(10-10)-oriented hexagonal silicon carbide surface (P6₃/mmc, #194), film thickness 12.4 Å
functional: GGA-PBE
vacuum work function: 5.88 eV
lab value: SiC (phase not stated): work function = 3.5 eV (thermionic emission)

3R-Nb₂CS₂, free-standing 2D crystal, layer count 3
functional: r²SCAN
remark: doubtful
vacuum work function: 5.73 eV